First-principles data

Formula & Symmetry & System & Functional & Remark & Result \\
\hline
4H-SiC & - & $\mathrm{Mg_{Si}}$-$\mathrm{Si_{C}}$ pair, on the quasi-cubic site of C and the quasi-cubic site of Si, net spin 0 μB at charge 0 and 1 μB at charge -1 & DFT-r2SCAN & such barriers missed their lab check, and real ones can be far lower & E$_{b}$,n (classical, CC diagram, q = 0 before capture) 0.96 eV; E$_{b}$ (Marcus), electron capture, q = 0 1.07 eV; classical barrier for hole capture at charge state -1 (configuration-coordinate diagram) 0.79 eV; hole capture barrier from Marcus theory (initial charge state -1) 0.52 eV \\
cubic Y$_{2}$O$_{3}$ & Ia-3 & point defect $\mathrm{O_{i}}$, net spin 0 μB at charge 0 and 1 μB at charge -1, in a metastable form at charge 0 & DFT-HSE06 & a lower electronic state was found; one charge is never the lowest (negative U); one vibration describes it poorly; the host also self-traps holes; such barriers missed their lab check, and real ones can be far lower & classical barrier for hole capture at charge state -1 (configuration-coordinate diagram) 0.09 eV \\
GaAs & - & $\mathrm{V_{Ga}}$-$\mathrm{H_{i}}$ pair, net spin 1 μB at charge -1 and 0 μB at charge -2 & DFT-HSE06 & from an extrapolated curve; such barriers missed their lab check, and real ones can be far lower & classical barrier for hole capture at charge state -2 (configuration-coordinate diagram) 0.34 eV \\
monoclinic Ga$_{2}$O$_{3}$ & - & $\mathrm{Zr_{Ga}}$-$\mathrm{V_{O}}$ pair, on the Ga site with 6 O neighbours at a mean 2.00 Å and the O site with 4 Ga neighbours at a mean 2.01 Å, net spin 1 μB at charge +2 and 0 μB at charge +1, in a metastable form at charge +2 and +1 & DD-r2SCAN & one charge is never the lowest (negative U); the pair isn't bound at some charges; the host also self-traps holes; such barriers missed their lab check, and real ones can be far lower & classical barrier for hole capture at charge state +1 (configuration-coordinate diagram) 0.80 eV; hole capture barrier from Marcus theory (initial charge state +1) 0.65 eV \\
GaN & - & $\mathrm{Cd_{Ga}}$-$\mathrm{V_{Ga}}$ pair, net spin 2 μB at charge 0 and 3 μB at charge -1, in a metastable form at charge 0 & DFT-HSE06 & the same atoms are lower as another defect; may be a broken-symmetry spin state; the spin is unsure; the carrier's state changes on the way, so the curve is extrapolated; the carrier changes its orbital on the way; from an extrapolated curve; such barriers missed their lab check, and real ones can be far lower & E$_{b}$,n (classical, CC diagram, q = 0 before capture) 2.13 eV \\
bixbyite In$_{2}$O$_{3}$ & Ia-3 & point defect $\mathrm{Zn_{In}}$, on the In site with 6 O neighbours at a mean 2.19 Å, net spin 1 μB at charge 0 and 0 μB at charge -1, in a metastable form at charge 0 & DFT-r2SCAN & the same atoms are lower as another defect; such barriers missed their lab check, and real ones can be far lower & E$_{b}$,n (classical, CC diagram, q = 0 before capture) 0.16 eV \\
sphalerite (ZnS) & - & point defect $\mathrm{Pb_{Zn}}$, net spin 1 μB at charge +1 and 0 μB at charge 0 & DD-r2SCAN & from an extrapolated curve; such barriers missed their lab check, and real ones can be far lower & E$_{b}$,n (classical, CC diagram, q = +1 before capture) 2.00 eV \\
rutile TiO$_{2}$ & P4$_{2}$/mnm & point defect $\mathrm{Mo_{Ti}}$, net spin 0 μB at charge +2 and 1 μB at charge +1 & DFT-HSE06 & depends on the cell's size; the host also self-traps holes; such barriers missed their lab check, and real ones can be far lower & classical barrier for hole capture at charge state +1 (configuration-coordinate diagram) 0.43 eV; hole capture barrier from Marcus theory (initial charge state +1) 0.31 eV \\